With HSEsol, we obtain for a vanadium-on-Si substitution next to a vacant C site in 4H-silicon carbide (No. 186) (energetically preferred configuration in each charge state) (remark: the spin is unsure; not checked against measurements) a (1+/0) thermodynamic transition level above the valence band edge of 1.51 eV, a pressure coefficient of the (+1/0) transition level relative to the valence band maximum of -7 meV/GPa and a pressure coefficient of E_C − ε(+1/0) of 10 meV/GPa.
With rev-vdW-DF2, we obtain for the reaction Al(Me-amd)I2* → AlI2* + Me-amd* on Al-terminated Ni2Al3(10-11) (Me-amd: N,N'-dimethylacetamidinate) (remark: this method missed its lab check; an adsorbate has partly split; only an estimate, as no saddle converged) an activation energy from the adsorbed reactant of 1.24 eV.
Calculations on the Ca–In complex (Ca_Ga–In_Ga) in alpha-gallium(III) nitride (charge +1, spin 1, about Cs symmetry, nucleus: Ga with 4 N at 1.91 to 1.99 Å, 1.99 Å from the atom with the most spin, mean of 2 alike) with HSE06 yield a ⁶⁹Ga nuclear quadrupole coupling eQV_zz/h of 26.0 MHz, a quadrupolar asymmetry parameter η_Q of 0.60, an atomic spin population (Voronoi partitioning) of -0.005 electrons, a site-projected net spin of s character (PAW sphere) of -0.005 electrons, a local p-channel spin population (PAW-sphere projection) of -0.010 electrons and an integrated d spin density inside the atomic PAW sphere of 0.009 electrons.
With r2SCAN, we obtain for tungsten carbide (WC) (No. 187) (WC-type phase, preloaded to 2 GPa in hydrostatic tension, then stretched along [0001], other stresses kept at their preload values, stress and strain measured from the preloaded state) a separation of the tungsten–carbon neighbours most extended by the load at 0% applied tensile strain of 2.203 Å, a separation of the tungsten–carbon neighbours most extended by the load at 1% applied tensile strain of 2.210 Å, a separation of the tungsten–carbon neighbours most extended by the load at 2.5% applied tensile strain of 2.221 Å, a separation of the tungsten–carbon neighbours most extended by the load at 5% applied tensile strain of 2.239 Å, a separation of the tungsten–carbon neighbours most extended by the load at 7.5% applied tensile strain of 2.259 Å and a separation of the tungsten–carbon neighbours most extended by the load at 10% applied tensile strain of 2.279 Å.
With ωB97M-V/SMD//B3LYP-D4, we obtain for the intermediate in the aqueous oxidation of the Si-H bond of SiH(SiH3)F-H (a cluster model of silicon) by HO2⁻ (3 further explicit waters, etchant at 1 mol/L, multistep oxidation; at this point: adduct) a Si–H(leaving group) Wiberg bond index of 0.89, an IAO atomic charge at the Si centre of 0.94 e, an IAO charge q(H) of the leaving atom of -0.21 e and a Wiberg bond index (WBI) for the new Si-O bond of 0.47.
With r2SCAN+rVV10 on rev-vdW-DF2 geometries, we obtain for an ordered monolayer of the sulfonic acid C4H10O3S (R-SO3H → RSO3* + H*, R = butyl, H* on a surface anion) on adsorbate-free MgO(100) (remark: not checked against measurements; a small difference, which magnifies errors) a reaction energy per additional molecule as coverage goes from 3.25 to 3.79 nm⁻² (negative if favourable) of -0.2 eV and a reaction energy per additional molecule as coverage goes from 3.79 to 4.55 nm⁻² (negative if favourable) of -3.7 eV.
With rev-vdW-DF2//r2SCAN+rVV10, we obtain for the reaction As(CH3)3(g) → As(CH3)2* + CH3* (dissociative adsorption; As(CH3)2 goes to the P atom and CH3 to the In atom) at two bonded surface atoms (bare In and bare P) on bare (110) face of InP (1.47 nm² supercell) (remark: not checked against measurements) an E_ads before reaction (negative = bound) of -1.00 eV and a reaction energy ΔE (separated reactants → product) of -0.94 eV.
With rev-vdW-DF2, we obtain for the reaction AlH(CH3)2* → AlH(CH3)* + CH3* on Al/Sc-terminated Al3Sc(111) precovered with 2.5 acac per nm² (2.03 nm² cell, acac: acetylacetonate) (remark: this method puts whole depositions too far uphill) a reaction energy E_rxn, non-interacting separate adsorbates of -0.50 eV.
With r2SCAN, we obtain for the Hf–Si complex (Hf_Zr–Si_Zr) in monoclinic zirconium dioxide (charge 0, atom: Hf with 7 O at 2.04 to 2.27 Å, part of the defect) a ground-state Bader charge of Hf of 2.65 e.
With r2SCAN+rVV10, we obtain for a surface Ru atom (bonded to 2 H and 9 Ru; level with the adsorbate-free surface's top heavy atom) beside reacted SiH2(NHtBu)2 (turned into C8H23N2Si (with H from the slab, on Ru)) on Ru(0001), with a full layer of H in fcc hollows (coverage 0.63 per nm²) (remark: other products may be lower) a shortest Ru–H bond length of 1.87 Å, a maximum Ru–H bond length of 1.88 Å, a minimum bond distance r_min(Ru–Ru) of 2.59 Å and a largest bond length d(Ru–Ru) of 2.71 Å.
Calculations on Ta(NH3)F5* → Ta(NH2)(HF)F4* on the N-terminated ε-TaN(10-11) surface with harmonic transition-state theory on optB88-vdW//rev-vdW-DF2 (remark: the same calculation in rev-vdW-DF2 missed its lab check on barriers; the barrier may be far too high, as the path may not begin at the reactant's lowest pose; only an estimate, as no saddle converged) yield a base-10 logarithm of the reverse reaction rate constant in s⁻¹ at 300 °C of -0.2.
With binary-encounter-Bethe (BEB) theory on G0W0 levels//ωB97X-D3(BJ), we obtain for gaseous ZnMe2(SMe2) (name: (dimethyl sulfide)dimethylzinc) (remark: not checked against measurements) a total cross section for ionization by electron impact at 10 eV of 0.356 Å², a total cross section for ionization by electron impact at 12 eV of 1.12 Å², a total cross section for ionization by electron impact at 15 eV of 3.21 Å², a total cross section for ionization by electron impact at 20 eV of 7.41 Å², a total cross section for ionization by electron impact at 30 eV of 13.4 Å² and a total cross section for ionization by electron impact at 50 eV of 18.3 Å².
Calculations on the band of the Si-O stretch of OH bonded to Si (mixed with the bend of OH bonded to Si; motion of the slab's own bonds; 5 modes per cell) at the reacting site before the step O-H* + Ir(EtCp)(cod) → O-Ir(cod)* + EtCpH (cod = 1,5-cyclooctadiene) on α-cristobalite SiO2(101) with 4.9 single silanols per nm² (1.6 nm² cell) with PBEsol yield a bond length averaged over the stretching bonds of 1.641 Å.
With harmonic transition-state theory on optB88-vdW//rev-vdW-DF2, we obtain for the reaction Al(CH3)3* → Al(CH3)2* + CH3* on Al-terminated Al3Ta(110) precovered with 8.6 CH3O per nm² (surface cell area 1.4 nm²) (remark: the same calculation in rev-vdW-DF2 missed its lab check on clean surfaces' barriers; an adsorbed state may be short-lived; the layer has a lower arrangement that the search missed; the saddle has no imaginary mode on a rigid slab; the surface itself rearranges; the layer rearranges into a higher form than its reference, and a lower one may exist; getting through the layer probably has a higher barrier) a log₁₀ of the forward rate constant k_f (s⁻¹) at 200 °C of -13.0, a log₁₀ of the forward rate constant k_f (s⁻¹) at 300 °C of -9.3 and a log₁₀ of the forward rate constant k_f (s⁻¹) at 400 °C of -6.7.
Calculations on one impact of a neutral 50 eV Ar atom on reconstructed bare β-Si3N4(0001) (impinging along the normal 0.1 Å from the top atom (N), path 0.10 Å from N at the top and 1.47 Å from Si sunk 0.6 Å below the top, 0 K substrate) with r2SCAN molecular dynamics (remark: the slab is thin for this impact; one trajectory, not a mean) yield a total kinetic energy of the atoms remaining at the end of the 275 fs trajectory of 5.45 eV, a rise in the system's potential energy when the run ends at 275 fs of 10.22 eV and an accumulated damping loss E_damp to the surrounding solid at the last time step (t = 275 fs) of 30.56 eV.
With HSE06 on r2SCAN geometries, we obtain for an O atom (bonded to 3 Ga at 1.82 to 2.04 Å) in amorphous gallium-zinc oxide (5:1 Ga:Zn) (quenched sample no. 7, free of defects) (remark: such values missed their lab check; a learned potential made the glass) a ¹⁷O quadrupolar coupling constant C_Q of 5.17 MHz.
With RPBE on r2SCAN geometries, we obtain for a Sb-on-Os substitution in AlOs (No. 221) (element-rich limits at μ_i = μ_i(pure element) or where a vacancy formation energy reaches zero, other compounds neglected) (remark: not checked against measurements) a dissolution energy of Sb from bulk Sb (Os-rich) of 1.78 eV and a dissolution energy of Sb from bulk Sb (Al-rich) of 1.05 eV.
With RPBE on r2SCAN+rVV10 geometries, we obtain for a zero-bias MIM junction of FE Hf0.5Zr0.5O2(001) (Pca2_1) with Ni(110) on both sides (8 cation layers thick, ordered alloy, fcc Ni strained to match the film, abrupt interfaces, single domain, polarization relative to cubic fluorite) (remark: the same calculation in r2SCAN+rVV10 missed its lab check; includes any change in the interface's bonding) an electron barrier with polarization pointing away from the electrode minus that with it pointing toward the electrode of -0.90 eV.
Calculations on an O atom (bonded to 2 In and 1 Ga; 2.92 Å from the defect) at interstitial H (charge +1; as a hydroxyl; nearest metals In at 2.6 Å, In at 2.7 Å, In at 2.7 Å, Ga at 2.8 Å and In at 3.0 Å) in amorphous In-Ga-Zn oxide (In:Ga:Zn = 3:2:1) with HSE06 on r2SCAN geometries (remark: such values missed their lab check; a learned potential made the glass) yield a ¹⁷O quadrupolar coupling constant C_Q of 5.55 MHz.
Calculations on the etch reaction NiO(s) + 2 HCl(g) + CO(g) → NiCl2(CO)(g) + H2O(g) of bulk NiO crystal (Fm-3m) with rev-vdW-DF2//r2SCAN+rVV10 (remark: only r2SCAN+rVV10 has a lab check's verdict; another spin state is close in energy) yield a ΔE_overall per atom removed of -0.35 eV.
Calculations on the reaction H(g) → H(surface) on germanium (111) surface, fully hydrogen-terminated with one H per top Ge atom, after adsorbing 4.8 H per nm² (1.25 nm² surface cell) with r2SCAN+rVV10 (remark: this method missed its lab check on metals; a rebuilt layer, which a real surface needn't reach) yield a mean reaction energy between zero coverage and this coverage of -2.12 eV.
Calculations on the reaction O-H* + SiH2(NHtBu)2 → O-SiH2(NHtBu)* + tBuNH2 (first ligand exchange) on monoclinic HfO2(-111) hydroxylated to 2.3 terminal OH/nm² and 2.3 bridging OH/nm² (1.31 nm² supercell) with r2SCAN+rVV10 yield a change in zero-point energy from isolated reactants to isolated products of 0.04 eV.
With HISS, we obtain for an O vacancy near the interface of amorphous La2O3 on amorphous HfO2 (1.5 Å into the amorphous La2O3 from interface 2, at a site bonded to 1 Hf + 2 La) (remark: one site in one model; a lower structure may be missing; the same calculation in HSE06 missed its lab check) an effective correlation energy U_eff at charge state +1 of 0.22 eV.
Calculations on the gas-phase protolysis Ru(Me-amd)2(CO)2 + (CH3)2NNH2 → Ru(CH3N(CH3)NH)(Me-amd)(CO)2 + HMe-amd (HMe-amd: N,N'-dimethylacetamidine, Me-amd: N,N'-dimethylacetamidinate) with transition-state theory with Eckart tunneling on r2SCAN-D4//ωB97X-D3(BJ) (remark: the same calculation in ωB97M-V missed its lab check on rates; overstated, as the saddle lies below the reactants) yield a log10 rate constant (cm3 molecule-1 s-1, 100 °C, high-P limit) of -15.1, a log10 rate constant (cm3 molecule-1 s-1, 200 °C, high-P limit) of -13.8, a log10 rate constant (cm3 molecule-1 s-1, 300 °C, high-P limit) of -13.7 and a log10 rate constant (cm3 molecule-1 s-1, 400 °C, high-P limit) of -14.0.